DFT results

With r²SCAN, we obtain for a dilute Nb solute in Zr2CN (space group R-3m) a ΔH_sol(Nb) of -0.90 eV, a Nb dissolution enthalpy under solute-saturated conditions of 0.38 eV and a Nb solute misfit volume ΔV of -3.2 Å3. With r2SCAN+rVV10, we obtain for Pt3In2Sb (space group Cmcm) a B_0 of 145 GPa. Calculations on VFe14Ge (space group Pm-3m) with r²SCAN yield an E_form of -0.1 eV atom⁻¹. With PET-MAD, we obtain for C49 ZrSi2 (temperature: 1600) a CTE anisotropy Δα (max − min over a, b and c) between 300 K and 1600 K, from MD using a universal MLIP of 7.7 ppm/°C.